Simulation summary

bare RuAl(110), C atom (bonded to H, 2 C and Ru; one of 4 alike) of intact adsorbed tricarbonyl(1,3-cyclohexadiene)ruthenium, coverage 1.00 per nm² by r²SCAN ΔSCF on r²SCAN+rVV10 geometries (remark: not checked against measurements) -> core-level C 1s binding-energy shift (relative to C bonded to H, 2 C and Ru in gaseous Ru(chd)(CO)3, 1.43, 1.51 and 2.22 Å from its heavy neighbours, after adding the adsorbate-free surface's work function) -1.59 eV, initial-state part of the C 1s shift (relative to C bonded to H, 2 C and Ru in gaseous Ru(chd)(CO)3, 1.43, 1.51 and 2.22 Å from its heavy neighbours, after adding the adsorbate-free surface's work function) 0.59 eV, final-state (screening) part of the C 1s shift (relative to C bonded to H, 2 C and Ru in gaseous Ru(chd)(CO)3, 1.43, 1.51 and 2.22 Å from its heavy neighbours, after adding the adsorbate-free surface's work function) -2.18 eV
amorphous In-Ga-Zn oxide (In:Ga:Zn = 2:3:1), O atom (neighbours Ga at 1.83 Å (which has 5 O), Ga at 1.93 Å (5 O), In at 2.15 Å (5 O); 1.93 Å from the defect) at an O vacancy holding one H (charge -1; as H on metal; the missing O was bonded to 1 In and 2 Ga; nearest metals Ga at 1.6 Å, Ga at 2.2 Å, In at 2.5 Å, Ga at 2.7 Å and Ga at 3.5 Å) by r²SCAN ΔSCF (remark: not checked against measurements; a learned potential made the glass; it may ionize in a larger cell; metals trap two of the electrons, and in HSE06 such forms are almost never as stable as charge +1; without the cell's charged background, about 0.2 eV higher per unit of positive charge) -> core-level O 1s binding-energy shift (relative to its element's mean in the defect-free film) -0.68 eV
amorphous Al2O3 film surface with an areal OH density of 7.2/nm², HfCl4 adsorbed on a full inhibitor layer of ethanol (bound by EtOH + OH* → C2H5O* + H2O; 5.4 per nm²), less one molecule per cell,, surface cell area 1.11 nm² by rev-vdW-DF2//r²SCAN+rVV10 (remark: not checked against measurements; one patch of a glass that a learned potential made; the slab has a lower form) -> molecular adsorption energy (negative if bound) -1.27 eV
gas-phase dissociative ionization e⁻ + HfCp2F → HfCpF + Cp⁺ + 2 e⁻ by r²SCAN-D4//ωB97X-D3(BJ) (remark: not checked against measurements) -> thermochemical threshold energy at 0 K 12.66 eV
C2H5* → C2H4* + H* on the Si-terminated NiSi2(111) surface by harmonic transition-state theory on r²SCAN+rVV10//rev-vdW-DF2 (remark: the same calculation in rev-vdW-DF2 missed its lab check on barriers) -> log10 of the forward rate constant in s⁻¹ (200 °C) -5.6, log10 of the forward rate constant in s⁻¹ (300 °C) -2.3, log10 of the forward rate constant in s⁻¹ (400 °C) 0.0, log10 of the backward rate constant in s⁻¹ (300 °C, per site at unit coverages) 2.2
Si-Si cleavage by OH⁻(aq) in SiGe modeled as the SiH(GeH3)(SiH3)-SiH3 cluster, 1 M etchant, 3 more waters treated explicitly, associative channel by ωB97M-V/C-PCM//B3LYP-D4 (remark: this method missed its lab check) -> Gibbs energy barrier at 25 °C (largest rise from the reactants or any minimum reached first) 51.0 kJ/mol, log10 of the Eyring rate per bond in s⁻¹ (25 °C, 1 mol/L of etchant) 3.9
wurtzite BeO (space group P63mc, hexagonal), substitutional sulfur impurity at the oxygen site (SO), neutral point defects, number density 1·10²⁰ cm⁻³ by r²SCAN + T-matrix and Boltzmann transport (remark: this method missed its lab check) -> mean phonon-defect scattering rate from the force-constant change alone (3 THz) 0.15 ns⁻¹, mean phonon-defect scattering rate from the force-constant change alone (4 THz) 0.57 ns⁻¹, mean phonon-defect scattering rate from the force-constant change alone (6 THz) 4.1 ns⁻¹, mean phonon-defect scattering rate from the force-constant change alone (8 THz) 17 ns⁻¹, mean phonon-defect scattering rate from the force-constant change alone (12 THz) 59 ns⁻¹, mean phonon-defect scattering rate from the force-constant change alone (16 THz) 49 ns⁻¹
clean (100) facet of the cubic polymorph of TaN (distorted structure), surface Ta atom (bonded to 5 N, and to O of the adsorbate; 0.6 Å below the adsorbate-free surface's top heavy atom; one of 2 alike) beside intact adsorbed HCOOH, surface coverage 0.65 nm⁻² by r²SCAN ΔSCF on r²SCAN+rVV10 geometries (remark: its lab check passed, but had no case like this; the thin slab distorts; the surface is metastable, as it has a lower form; the slab is probably too thin, so it may be 0.4 eV off; at best metastable, as a reacted form is lower) -> core-level Ta 4f7/2 binding-energy shift (relative to the substrate's own line) -0.15 eV, initial-state part of the Ta 4f7/2 shift (relative to the substrate's own line) -0.27 eV, final-state (screening) part of the Ta 4f7/2 shift (relative to the substrate's own line) 0.12 eV